Calculated properties

Calculations on Cu2MgSnS4 (I-42m) with r2SCAN+rVV10 yield a density ρ of 4.06 g/cm³, an E_hull (compound itself excluded from the hull) of 29 meV per atom and an atomization energy per atom of 3.96 eV per atom.

Calculations on BiBO3 (P21) with r2SCAN+rVV10 yield a density ρ of 6.86 g/cm³, an E_hull (compound itself excluded from the hull) of 94 meV per atom and an atomization energy per atom of 5.43 eV per atom.

With r2SCAN+rVV10, we obtain for Cs2Ag2TiTe4 (C222) a density ρ of 5.46 g/cm³, an E_hull (compound itself excluded from the hull) of -51 meV per atom and an atomization energy per atom of 3.40 eV per atom.

With r2SCAN, we obtain for LaYOs4B4 (No. 22) a density ρ of 11.43 g/cm³, an E_hull (compound itself excluded from the hull) of 11 meV per atom, an atomization energy per atom of 7.05 eV per atom and an electronic DOS g(EF) of 0.31 per eV per atom.

Calculations on NaLiMgSn (F-43m) with r2SCAN yield a density ρ of 3.34 g/cm³, an E_hull (compound itself excluded from the hull) of 11 meV per atom and an atomization energy per atom of 2.24 eV per atom.

With r2SCAN, we obtain for Mn3Fe2Si3 (No. 193) a density ρ of 6.15 g/cm³, an E_hull (compound itself excluded from the hull) of -14 meV per atom, an atomization energy per atom of 4.49 eV per atom and an electronic DOS g(EF) of 0.39 per eV per atom.

Calculations on LaAsS (No. 129) with r2SCAN yield a density ρ of 5.73 g/cm³, an E_hull (compound itself excluded from the hull) of 50 meV per atom, an atomization energy per atom of 5.11 eV per atom and an electronic DOS g(EF) of 0.07 per eV per atom.

With r2SCAN, we obtain for CePd4Al4 (No. 129) a density ρ of 7.29 g/cm³, an E_hull (compound itself excluded from the hull) of 2 meV per atom, an atomization energy per atom of 4.75 eV per atom and an electronic DOS g(EF) of 0.52 per eV per atom.